First-principles data

When FePt4Co2Ni [P-4m2] is calculated with SevenNet-l3i5 (machine-learned potential) (remark: doubtful: it relaxed to a cell whose proportions differ from the given one's by over 8%), the energy of mixing from FePt4Ni3 and FePt4Co3 in the P-4m2 structure is 31.05 meV/atom.